With r²SCAN, we obtain for cubic Ti<sub>3</sub>GaN(100) [Pm-3m] a surface energy of 1.7 J m⁻².

With r²SCAN, we obtain for orthorhombic K<sub>2</sub>La(NO<sub>3</sub>)<sub>5</sub>·2H<sub>2</sub>O(110) [Fdd2] a surface energy of 0.2 J m⁻².